Computed values

| Formula | Symmetry | Case | Method | Longest distance from Hf to its first shell of neighbours [Å] | Mean transverse strain [%] |
|---|---|---|---|---|---|
| ordered Hf₀.₅Zr₀.₅O₂ | P2₁/m | -1% [100] uniaxial strain | DFT (PBEsol) | 2.067 | 0.114 |